DFT results

## inward diffusion of O at the Si-terminated Mo3Si(110) surface, 1.5 O atoms/nm², from its most stable site on the surface to that up to 2.15 Å deep
r2SCAN+rVV10 + harmonic transition-state theory on rescaled rev-vdW-DF2 geometries and vibrations results
remark: not checked against measurements
decadic logarithm of the 200 °C rate coefficient in s⁻¹: -21.1
decadic logarithm of the 300 °C rate coefficient in s⁻¹: -15.2
decadic logarithm of the 400 °C rate coefficient in s⁻¹: -11.0

## reaction TaCp(CO)* → Ta(CO)* + (Cp)* on Si-terminated TaSi2(10-12)
harmonic transition-state theory on rev-vdW-DF2 results
remark: this method missed its lab check on barriers; the surface itself rearranges; the barrier may be too low, as DFT didn't follow the whole path; a much lower path may exist; DFT didn't follow the whole path
log10 k$_{f}$(200 °C) in s⁻¹: -23.4
log10 k$_{f}$(300 °C) in s⁻¹: -16.9
log10 k$_{f}$(400 °C) in s⁻¹: -12.4
log10(k$_{rev}$/s⁻¹) at 300 °C, per site at unit coverages: -4.7

## copper (111) surface, bare before adsorption, with 1.5 × 10¹⁴ N atoms/cm² adsorbed, reaction N(g) → N(surface), 0.66 nm² slab cell
rev-vdW-DF2//r2SCAN+rVV10 results
remark: r2SCAN+rVV10 missed its lab check
mean differential reaction energy over the range from zero to this coverage: -3.74 eV

## WSi2 (I4/mmm), free-standing 1.06 nm diameter [100] nanowire, 21 atoms per repeat, as W7Si14
r²SCAN results
remark: magnetic here, unlike the bulk, perhaps spuriously; functionals differ widely on its moments; its moments gain little, and may vanish with more k-points
largest local magnetic moment on any atom: 0.16 Bohr magnetons
minimum atomic magnetic moment m$_{min}$ (negative when opposite to the largest moment): -0.02 Bohr magnetons
summed site magnetic moments Σm_i per 21-atom cell: 0.62 Bohr magnetons

## gaseous AlCpI2, 10 Pa in N$_{2}$ carrier gas at 100 Pa
unimolecular rate theory on ωB97M(2)//PBE0-D3(BJ) results
remark: the same calculation in ωB97M-V missed its lab check on main-group rates
log10 of the upper-bound overall first-order rate of one-step unimolecular decomposition in s⁻¹ at 100 °C: -26.3
log10 of the upper-bound overall first-order rate of one-step unimolecular decomposition in s⁻¹ at 200 °C: -16.6
log10 of the upper-bound overall first-order rate of one-step unimolecular decomposition in s⁻¹ at 300 °C: -10.3
log10 of the upper-bound overall first-order rate of one-step unimolecular decomposition in s⁻¹ at 400 °C: -5.9
minimum possible temperature for the overall single-step unimolecular decomposition rate to reach 0.01 s⁻¹: 525 °C

## indium gallium zinc oxide (InGaZnO$_{4}$) (P2/m, #10), Cr hopping between interstitial positions, with its cations ordered, path: the lowest for long-range travel along one line, charge +3
HSE results
remark: depends on the cell's size; a rival form or path lies close; the supercell may bias an open shell's anisotropy; not checked against measurements
strain derivative of the migration barrier for biaxial strain in the (001) plane (tensile positive): -191 meV/%
slope of the hopping barrier versus tensile strain for uniaxial loading along [100]: -117 meV/%

## the reaction Ru(tmm)(CO)3(g) + 2 N2H4(g) → Ru(s) + 2 C2H4(g) + 3 CO(g) + 3 H2(g) + 2 N2(g), tmm: trimethylenemethane
CCSD(T) with measured sublimation enthalpies results
ΔH$_{r}$ at 298 K: -0.29 eV

## 4H-carborundum (P6$_{3}$mc, #186), defect pair of B substituting for Si and O substituting for C, 4H polytype, charge +1, on the Si site with 4 C at 1.88 to 1.89 Å and the C site with 4 Si at 1.88 to 1.90 Å, atom: O with 3 Si at 1.84 to 1.85 Å, part of the defect
PBEsol ΔSCF on r2SCAN geometries results
remark: such values missed their lab check
O 1s core-level shift with respect to O_C in the +2 charge state: -0.69 eV

## H$_{12}$Si$_{108}$ model of a-Si:H with 10% H, reaction Si-H + HF → Si-F + H2 of one molecule with one Si-H bond, at one 1.49 Å bond picked for a low transition state, with the attacked Si bonded to H at 1.49, H at 1.49, Si at 2.30 and Si at 2.30 Å, and the leaving H to Si at 1.49 Å, the 2nd of 2 such
r2SCAN on r2SCAN+rVV10 geometries results
remark: not checked against measurements; a learned potential made the glass; some cells of the glass have a lower form
E(pre-reaction complex) − E(empty glass) − E(free molecule): -0.27 eV

## clean CaO(100), reaction Ca* + AlCl3(g) → [1 Al in Ca's place, with 1 Cl adsorbed]* + CaCl2(g) at a top Ca atom (originally bonded to 5 O), 1.37 nm² slab cell
r2SCAN+rVV10 results
remark: not checked against measurements
reaction energy for the conversion step: -1.05 eV

## rock salt-type AlN:Ga (83.3% of cations), unstressed, disorder represented by a single Ga$_{40}$Al$_{8}$N$_{48}$ quasirandom cell
r²SCAN results
remark: the same calculation in r2SCAN+rVV10 missed its lab check
energy referenced to the wurtzite polymorph: 870.0 meV per formula unit

## gaseous GaMe(OMe), name: methoxo(methyl)gallium
ωB97X-D3(BJ) results
distance between the central Ga atom and a coordinating C atom: 1.995 Å
Ga–O distance: 1.799 Å
bond angle ∠(C–Ga–O): 113 deg

## α-cristobalite SiO$_{2}$(101) surface with 4.9 NH$_{2}$/nm², band of the rock of NH2 bonded to Si (mixed with the Si-N stretch of NH2 bonded to Si; motion of the slab's own bonds; 8 modes per cell) at the reacting site before the step N-H* + HfCl4 → N-HfCl3* + HCl, 1.6 nm² per periodic cell
r2SCAN+rVV10 results
remark: not checked against measurements; one of several forms of this termination
absolute IR intensity A per cell (E-field perpendicular to the surface): 26 km/mol

## Ti(cyclo[CCHCHCHCH]) adsorbed on Al-terminated γ-TiAl(110)
r2SCAN+rVV10//rev-vdW-DF2 results
remark: the same calculation in rev-vdW-DF2 missed its lab check; the slab's lower magnetic state isn't used
E$_{f}$ [reference phases: Ti(s), CH$_{4}$(g), H$_{2}$(g)]: 5.26 eV

## NH$_{3}$(ads) → NH$_{2}$(ads) + H(ads) on Si-terminated NbSi$_{2}$(10$\bar{1}$2)
RPBE//rev-vdW-DF2 results
remark: not checked against measurements
ΔE$_{r}$ (each adsorbed species calculated separately): -0.65 eV

## SiClF adsorbed on Si-terminated Mo5Si3(110)
RPBE//rev-vdW-DF2 results
remark: the same calculation in rev-vdW-DF2 missed its lab check
formation energy (gas-phase reference states: HF, SiH$_{4}$, HCl, H$_{2}$): -2.26 eV

## reaction of Ni(CH$_{2}$CHCH$_{2}$)$_{2}$(g) with Si$_{2}$H$_{6}$(g) to give NiSi$_{2}$(s), 2 CH$_{3}$CHCH$_{2}$(g) and 2 H$_{2}$(g)
optB88-vdW//rev-vdW-DF2 results
remark: this method missed its lab check, putting depositions too far uphill
reaction energy (electronic): -2.91 eV
reaction free energy ΔG(T = 200 °C, p$_{i}$ = 1 bar for each gas): -3.98 eV
reaction free energy ΔG(T = 300 °C, p$_{i}$ = 1 bar for each gas): -4.21 eV
reaction free energy ΔG(T = 400 °C, p$_{i}$ = 1 bar for each gas): -4.45 eV

## Ba–Re pair (neutral atoms, isolated), spin treatment: unrestricted, state: lowest found
scalar-relativistic r2SCAN results
expectation value of the S² operator with the atoms 0.4 Å apart: 0.77
expectation value of the S² operator with the atoms 0.45 Å apart: 0.76
expectation value of the S² operator with the atoms 0.5 Å apart: 0.76
expectation value of the S² operator with the atoms 0.6 Å apart: 0.77
expectation value of the S² operator with the atoms 0.7 Å apart: 4.13
expectation value of the S² operator with the atoms 0.8 Å apart: 0.76

## gaseous PtOCl2⁺, doublet, cation of: dichlorooxoplatinum
ωB97X-D3(BJ) results
vibrational wavenumber in the harmonic approximation (mode 1 out of 6, lowest first): 122 1/cm
vibrational wavenumber in the harmonic approximation (mode 2 out of 6, lowest first): 145 1/cm
vibrational wavenumber in the harmonic approximation (mode 3 out of 6, lowest first): 194 1/cm
vibrational wavenumber in the harmonic approximation (mode 4 out of 6, lowest first): 466 1/cm
vibrational wavenumber in the harmonic approximation (mode 5 out of 6, lowest first): 475 1/cm
vibrational wavenumber in the harmonic approximation (mode 6 out of 6, lowest first): 947 1/cm

## a 6-atom Pd cluster on monolayer WSe2, unreacted with the surface
HSE06+D3(BJ)//r2SCAN+rVV10 results
remark: the same calculation in r2SCAN+rVV10 missed its lab check; the program warned about an electronic state
energy of the heaped or upright form less the flat-lying form: 0.43 eV

## cobalt disilicide (CoSi$_{2}$) (Fm$\bar{3}$m, #225), fluorite structure, [111] tension superimposed on a constant hydrostatic tension of 2 GPa, other stress components relaxed, stress and strain relative to the hydrostatic state
r²SCAN results
remark: the structure may change to another form before the highest stress; past the first instability in r2SCAN
minimum eigenvalue of the acoustic tensor at 25% tensile strain: 34.3 GPa
minimum eigenvalue of the acoustic tensor at 30% tensile strain: 27.5 GPa

## Ca-substituted polar orthorhombic Hf$_{0.5}$Zr$_{0.5}$O$_{2}$ with Ca on 3.12% of cation sites and 1.56% of the O sites vacant to compensate it, all stresses relaxed to zero, one SQS model Zr$_{16}$Hf$_{15}$CaO$_{63}$, homogeneous (not domain-wall) switching with polar and spacer layers swapped
GGA-PBEsol results
remark: not checked against measurements
ΔE between final and initial polarization states, E$_{final}$ − E$_{initial}$, with dopants kept on their original sites: 17.4 meV per formula unit
½ΔP on switching, c-axis component: 49.9 μC/cm²

## single Mn atom on unsupported graphene with a six-carbon pore, one hexagon in size, whose 6 pore-edge atoms are substituted by O
RPBE on r2SCAN+rVV10 geometries results
remark: the same calculation in r2SCAN+rVV10 missed its lab check
−ΔE$_{ads}$ at the most stable site, relative to the free atom: 0.46 eV
E$_{TS}$ − E$_{free}$ atom for penetration through the sheet: 0.60 eV
energy at the most stable site relative to an adatom on the pristine sheet: -0.69 eV
transition-state energy of through-layer migration, adatom on the pristine layer as reference: 0.36 eV

## Pd–Cs pair (neutral atoms, isolated), lowest-energy state found, with respect to the isolated atoms
scalar-relativistic MP2 results
remark: not checked against measurements
interaction potential at an internuclear distance of 0.45 Å: 4669.9 eV
interaction potential at an internuclear distance of 0.5 Å: 3466.2 eV
interaction potential at an internuclear distance of 0.6 Å: 1961.4 eV
interaction potential at an internuclear distance of 0.9 Å: 448.6 eV
interaction potential at an internuclear distance of 1 Å: 282.1 eV
interaction potential at an internuclear distance of 1.1 Å: 177.0 eV

## free-standing single layer of 1T-SnS$_{2}$ with one adsorbed tin atom
dielectric-dependent range-separated hybrid r2SCAN results
remark: such values missed their lab check
(1+/2+) level relative to the valence band maximum: 1.81 eV
(1+/2+) level's depth below the conduction band minimum: 1.77 eV
ε(+2/+1) − E$_{vac}$: -6.21 eV

## a-In-Zn-O (cation ratio In:Zn = 2:1), O atom (neighbours In at 2.13 Å (which has 4 O), In at 2.14 Å (5 O), In at 2.20 Å (6 O), In at 2.23 Å (6 O); 3.53 Å from the defect) at an O vacancy holding one H (charge 0; as H on metal; the missing O was bonded to 2 In and 1 Zn; nearest metals In at 2.0 Å, In at 2.0 Å, Zn at 3.0 Å, Zn at 3.3 Å and In at 3.7 Å)
r²SCAN results
remark: a learned potential made the glass; it may ionize in a larger cell; this form is never the stable one in HSE06
N$_{s}$↑ − N$_{s}$↓ in the atom's PAW sphere: 0.005 electrons
p component of the local spin magnetization in the PAW sphere: 0.051 electrons

## Si0.5Ge0.5(100)-(2×1), with one Cl on each dimer atom, recoil ejection of GeCl from the surface, kick along the outward normal to the group GeCl as a whole, which has 2 Ge-Ge and 1 Ge-Si bonds to the surface and whose Ge lies 2.05 Å below the highest atom, 1.22 nm² cell at 0 K
r²SCAN results
remark: Bader's method divides the host's own bonds unreliably
Bader charge on the kicked Ge atom before the kick: 0.40 e
pre-recoil average Bader net charge of the germanium atoms bonded to it: -0.20 e
pre-recoil average Bader net charge of the silicon atoms bonded to it: 0.89 e

## polar orthorhombic Hf$_{0.5}$Zr$_{0.5}$O$_{2}$ with Ce substituting for 18.8% of the cations, unstressed, one Hf$_{13}$Zr$_{13}$Ce$_{6}$O$_{64}$ SQS, uniform polarization inversion, polar → tetragonal → reversed polar
r2SCAN+rVV10 results
remark: not checked against measurements
ferroelectric switching barrier: 24.1 meV per formula unit
ΔE between final and initial polarization states, E$_{final}$ − E$_{initial}$, with dopants kept on their original sites: 2.2 meV per formula unit
½ΔP on switching, c-axis component: 44.6 μC/cm²

## monoclinic HfO2 (P21/c), Cu on Hf's site, charge -2, spin 1/2, about C1 symmetry, nucleus: O with 1 Cu at 1.93 Å and 2 Hf at 2.01 to 2.08 Å, 1.93 Å from the atom with the most spin
r2SCAN on HSE06 geometries results
¹⁷O quadrupole coupling constant: -2.43 MHz
atomic spin population (Voronoi partitioning): 0.085 electrons

## the reaction 3 Rh(CH2CHCH2)3(g) + 8 SiH3Cl(g) → Rh3Si4(s) + 9 CH3CHCH2(g) + 4 SiCl2(g) + 15/2 H2(g)
r2SCAN+rVV10//rev-vdW-DF2 results
remark: this method missed its lab check, putting depositions too far uphill
reaction energy (electronic): -5.18 eV
reaction free energy ΔG(T = 200 °C, p$_{i}$ = 1 bar for each gas): -11.97 eV
reaction free energy ΔG(T = 300 °C, p$_{i}$ = 1 bar for each gas): -13.39 eV
reaction free energy ΔG(T = 400 °C, p$_{i}$ = 1 bar for each gas): -14.80 eV

## Rh (Fm-3m), Al-O pair (Al on Rh's site and interstitial O), 108-site supercell, 4.18 Å apart, sharing 1 host neighbour, O beside 4 Rh
PBEsol on rescaled r2SCAN geometries results
remark: not checked against measurements; the interaction reaches far, so further shells and periodic images may matter
binding energy (positive for attraction): 0.098 eV

## beta-trisilicon tetranitride, defect pair of P substituting for Si and an O interstitial defect, charge 0, spin 1/2, about Cs symmetry, nucleus: N with 2 Si at 1.72 Å, with the most spin
r2SCAN on HSE06 geometries results
remark: in a test radical the isotropic part was over 25% off the all-electron value
¹⁴N Fermi contact hyperfine constant: 46.6 MHz
dipolar hyperfine coupling T of ¹⁴N (A∥ = A$_{iso}$ + 2T): 36.8 MHz